wurtzite gallium mononitride, W_i, charge +3, spin 1/2, about Cs symmetry, nucleus: Ga with 4 N at 1.88 to 2.10 Å and 1 Ga at 2.49 Å, 3.75 Å from the atom with the most spin, mean of 2 alike by hybrid DFT (HSE06) (remark: the isotropic part lacks core polarization) → principal ⁶⁹Ga hyperfine value (smallest in size) 25.4 MHz, principal ⁶⁹Ga hyperfine value (middle in size) 25.9 MHz, principal ⁶⁹Ga hyperfine value (largest in size) 29.9 MHz